Calculated properties

* HfO<sub>2</sub>(-111) (monoclinic, fluorinated, F coverage 18.3 nm⁻²), Hf atom (bonded to 3 N and 5 C, and to F of the surface) of intact adsorbed HfCp(NMe2)3, θ = 0.76 nm⁻²: PBEsol ΔSCF on r²SCAN+rVV10 geometries (remark: not checked against measurements; the surface is metastable, as it has a lower form; a bond of the surface opens; less sure for a transition metal in a compound) hafnium 4f7/2 binding energy minus that of hafnium bonded to 3 nitrogen and 5 carbon atoms in gaseous HfCp(NMe2)3 1.99 eV